Simulation summary

compound	case	theory	remark	potential energy of interaction with the atoms 1 Å apart [eV]	potential energy of interaction with the atoms 1.1 Å apart [eV]
Lu + Pb system (two neutral atoms in free space)	lowest potential curve found, separated-atom asymptote set to zero	scalar-relativistic ωB97M-V	not checked against measurements	330.8	212.5